{"formula": "AlCo₂Ti", "sg": "P4/mmm", "case": "+3% biaxial strain in the (110) plane, other dimensions held", "xc": "DFT-PBE", "calculated band gap [eV]": 0.0}
{"formula": "Sn₂HfGeO₈", "sg": "Cmm2", "xc": "DFT (r2SCAN)", "calculated band gap [eV]": 2.6}